Calculated properties

Compound & Symmetry & Case & Functional & Remark & Result \\
\hline
gas-phase reaction InCl2(NEt2) → InHCl2 + EtN=CHMe & - & - & transition-state theory on ωB97M(2)//PBE0-D3(BJ) & not checked against measurements & log10 k∞ (s⁻¹) at 200 °C -3.5; log10 k∞ (s⁻¹) at 300 °C -0.6; log10 k∞ (s⁻¹) at 400 °C 1.5 \\
a-Ga$_2$O$_3$ & - & Ga atom (neighbours O at 1.90, 1.92, 1.93, 2.05 and 2.12 Å; nearest metal Ga at 2.90 Å; 3.71 Å from the defect) at an O vacancy (charge +1; the missing O was bonded to 3 Ga; nearest metals Ga at 1.7 Å, Ga at 2.0 Å, Ga at 2.3 Å, Ga at 3.3 Å and Ga at 3.3 Å) & HSE06 on r2SCAN geometries & not checked against measurements; a learned potential made the glass; this method's Ga and In couplings were 30 to 70% too small in two measured radicals; the isotropic part lacks core polarization; this form is never the stable one in HSE06 & isotropic hyperfine parameter for ⁶⁹Ga 74.0 MHz; gallium-69 principal hyperfine value of least magnitude 72.3 MHz; intermediate-magnitude principal value of the ⁶⁹Ga hyperfine tensor 72.7 MHz; ⁶⁹Ga HFC tensor principal value of greatest magnitude 76.9 MHz \\
gas-phase reaction SiMe(NMe2)3 + H2O → Si(NMe2)3(OH) + CH4 & - & - & ωB97M(2)//PBE0-D3(BJ) & - & ΔrH(298 K) -115.9 kJ mol⁻¹ \\
amorphous InGaZnO$_4$ generated with a cooling rate of 3 K/ps & - & Ga atom (with a share of the trapped electrons; neighbours O at 1.83, 1.83 and 1.91 Å; nearest metal Zn at 2.57 Å; 1.46 Å from the defect) at an O vacancy (charge 0; the missing O was bonded to 2 In, 1 Ga and 1 Zn; nearest metals Ga at 1.5 Å, Zn at 1.8 Å, In at 2.0 Å, In at 2.5 Å and Zn at 3.3 Å) & LAK ΔSCF on r2SCAN geometries & not checked against measurements; a learned potential made the glass & ΔBE(Ga 2p) relative to the Ga mean in the defect-free film -0.39 eV \\
t-HfO$_2$ & - & interstitial lithium atom & DD-RSH-CAM & - & Li–O nearest-neighbour bond length for charge +1 1.92 Å \\
dissociation of SiHBr$_2$* into SiBr$_2$* and H* on the Si-terminated TiSi(210) surface (lattice parameters b < c < a) & - & - & rev-vdW-DF2 & - & TS Si···H distance (bond cleavage) 1.98 Å; TS imaginary mode frequency with a frozen slab (absolute value) 722 cm^-1; net Bader charge of the adsorbate at the transition state -0.73 e; change in forward activation energy on including zero-point energy -0.08 eV \\
gaseous PCl2(OtBu)⁻ & - & doublet, anion of: (tert-butoxy)dichlorophosphine & ωB97X-D3(BJ) & - & zero point energy (ZPE) 3.506 eV \\
one added water molecule (whole or as two hydroxyls) in amorphous In-Zn oxide (In:Zn = 1:2) & - & at a site beside a void where it rests at charge 0 as two hydroxyls, with O bonded to Zn at 2.07 Å, Zn at 2.09 Å, In at 2.19 Å, and O bonded to Zn at 2.17 Å, In at 2.20 Å, Zn at 2.21 Å, Fermi level at the conduction band minimum, against water vapour & r²SCAN & a learned potential made the glass; not checked against measurements, and a related check on crystals missed; without dispersion; one site in one model & formation energy at charge 0 -1.07 eV \\
gaseous PtMe⁺ & - & singlet, cation of: methylplatinum & ωB97X-D3(BJ) & lacks the spin-orbit correction & net atomic charge of platinum in the Hirshfeld scheme 0.84 e; Hirshfeld charge of the methyl ligand 0.16 e \\
the gas-phase reaction Bi(vinyl)3 → Bi(vinyl)2 + vinyl & - & - & a collision-limit estimate on r2SCAN-D4//PBE0-D3(BJ) & not checked against measurements & maximum possible log10 k∞ at 200 °C, k∞ in s⁻¹ -3.5; maximum possible log10 k∞ at 300 °C, k∞ in s⁻¹ 0.5; maximum possible log10 k∞ at 400 °C, k∞ in s⁻¹ 3.3 \\
amorphous SiO$_2$ surface bearing 4.1 OH per square nanometer & - & etch step (*O)2SiF2 + HF(g) + MeOH(g) → (*O)SiF3 + *OH + CH3OH(g) (HF breaking the Si-O back bond, with MeOH as the proton's relay; once the site has reacted with 1 HF), reacting Si: initial d(Si-F) = 1.57, 1.58 Å, d(Si-O) = 1.60, 1.61 Å, 1.61 Å bond broken, 1.45 nm² supercell & r2SCAN+rVV10 & one patch of a glass that a learned potential made; one site of one small amorphous model; the surface is metastable, as it has a lower form & change in supercell dipole along the outward surface normal, from the pre-reaction surface to the post-reaction surface free of gaseous products -0.04 e Å \\
hydrolytic Si–N scission mediated by aqueous H$_2$SO$_4$ in a Si(NH$_2$)$_2$(OH)-NHSiH$_3$ cluster representing silicon nitride & - & 3 additional explicit water molecules, 1 M preassociated etchant, associative pathway & ωB97M-V/SMD//B3LYP-D4 & this method missed its lab check; probably overstates the barrier, as another protonated group would leave first; ωB97M-V's Si-N barriers are far below those from measured etch rates & gas-phase electronic term ΔE‡_gas of the Gibbs energy of activation at 25 °C 8.7 kJ mol⁻¹; continuum solvation contribution to ΔG‡ at 25 °C 45.7 kJ mol⁻¹; ZPE correction to the activation free energy at 25 °C -11.3 kJ mol⁻¹; thermal enthalpy correction to ΔG‡ (excluding ZPE) at 25 °C 0.3 kJ mol⁻¹; entropic contribution (−TΔS‡) to the Gibbs free energy of activation at 25 °C -1.3 kJ mol⁻¹ \\
amorphous In-Ga-Zn oxide (In:Ga:Zn = 3:1:2) & - & O atom (bonded to 1 In, 1 Ga and 1 Zn; 2.91 Å from the defect) at an O vacancy holding one H (charge +1; as H on metal; the missing O was bonded to 3 In and 1 Zn; nearest metals Zn at 2.0 Å, In at 2.2 Å, In at 2.5 Å, In at 2.5 Å and In at 3.6 Å) & r²SCAN & such values missed their lab check; a learned potential made the glass & C_Q(¹⁷O) -3.30 MHz; asymmetry η$_Q$ of the quadrupole coupling tensor 0.52 \\
free-standing (100) slab of monoclinic (P21/c) ZrO$_2$ with 6 cation layers & - & 2 Cl in place of one O, substitution density 1 per 28 Å² on each surface & r2SCAN on r2SCAN+rVV10 geometries & not checked against measurements & specific surface energy (mean of both faces, relative to the crystal and free HCl and H2O at 0 K) 0.93 J/m2; formation energy relative to bulk monoclinic P21/c and gas-phase HCl and H$_2$O at 0 K 269.2 meV per cation; ΔE$_{rxn}$ per O exchanged for 2 Cl (clean-slab reference, HCl consumed, H$_2$O formed, negative if favored) -1.377 eV; size of the vacuum-level shift from one face to the other 0.00 eV \\
gas-phase bond fission of IrS$_3$ yielding IrS$_2$ + S & - & - & r2SCAN-D4//ωB97X-D3(BJ) & not checked against measurements & bond dissociation energy at 0 K 4.21 eV \\
gas-phase reaction Al(CH3)2Br → Al(CH3)2 + Br & - & - & ωB97M(2)//PBE0-D3(BJ) & not checked against measurements & heat of reaction, ΔH, at 298 K 446.9 kJ mol⁻¹ \\
gaseous WPhF5 & - & name: pentafluoro(phenyl)tungsten & ωB97M-V//ωB97X-D3(BJ) & - & C(2p) character of the hole left by vertical ionisation 97 %; hole-orbital RMS radius (vertical ionisation) 1.8 Å \\
Ge(001)-(2×1):Cl & - & reaction GeH4(g) + Cl* → H* + GeH3Cl(g) (exchange with a surface group; the two bonds swap partners) at a surface Ge atom, A = 2.56 nm² per surface cell & rev-vdW-DF2//r2SCAN+rVV10 & not checked against measurements & E$_{ads}$ before reaction (negative = bound) -0.11 eV; E$_{rxn}$ (separated products vs. separated reactants) 0.06 eV; E(adsorbed products) − E(separated reactants), before desorption -0.11 eV; desorption energy E$_{des}$ (gaseous product) 0.17 eV \\
HfZrO4 & Pc & Mg on Hf's site next to interstitial H, polar orthorhombic phase, Hf and Zr in alternate (001) planes, charge -1, atom: O with 1 H at 0.97 Å, 1 Mg at 2.13 Å, 1 Hf at 2.24 Å and 1 Zr at 2.31 Å, 1.0 Å from the defect & r²SCAN & - & net Bader charge on O in the ground state -1.38 e; O Bader charge variation ΔQ with respect to the perfect lattice -0.06 e \\
zinc-blende InP & - & indium vacancy defect, charge 0, spin 1/2, about Cs symmetry, nucleus: P with 4 In at 2.54 to 2.62 Å, 6.15 Å from the atom with the most spin, mean of 2 alike & r2SCAN on HSE06 geometries & a lower, rearranged state exists; the state is in doubt & spin density integrated over the atom's Voronoi cell 0.038 electrons \\
Sb substituting for Si at the Σ5 (310)[001] symmetric tilt grain boundary in fluorite NiSi2 & - & substituting for Si 0.9 Å from the boundary plane, one solute atom per 0.92 nm² & r²SCAN & not checked against measurements & solute segregation energy, referenced to a substitutional site in bulk NiSi$_2$ (negative values favour segregation) -1.14 eV \\
bond scission of adsorbed BH$_2$ that gives BH* and H* on rhodium (211) & - & - & harmonic transition-state theory on optB88-vdW//rev-vdW-DF2 & the same calculation in rev-vdW-DF2 missed its lab check on barriers & base-10 logarithm of the forward reaction rate constant in s⁻¹ at 200 °C 12.8; base-10 logarithm of the forward reaction rate constant in s⁻¹ at 300 °C 12.8; base-10 logarithm of the forward reaction rate constant in s⁻¹ at 400 °C 12.9; log₁₀(k_−1/s⁻¹), reverse step, per site with θ = 1 for each reacting adsorbate, T = 300 °C 9.7 \\
two-atom system of uncharged Ca and In in free space & - & classical trajectories on the repulsive branch of the lowest potential curve found, at the stated c.m. energy & scalar-relativistic PBE0 & not checked against measurements & diffusion cross-section Q⁽¹⁾ at E = 100 eV 4.56 Å²; diffusion cross-section Q⁽¹⁾ at E = 300 eV 2.67 Å²; diffusion cross-section Q⁽¹⁾ at E = 1000 eV 1.40 Å²; diffusion cross-section Q⁽¹⁾ at E = 3000 eV 0.700 Å² \\
the reaction CH3CH(CH3)N* → CH3C(CH3)N* + H* on Ni(111) & - & - & rev-vdW-DF2 & - & TS C···H distance (bond cleavage) 1.51 Å; TS imaginary mode frequency with a frozen slab (absolute value) 890 cm^-1; net Bader charge of the adsorbate at the transition state -0.55 e; change in forward activation energy on including zero-point energy -0.18 eV \\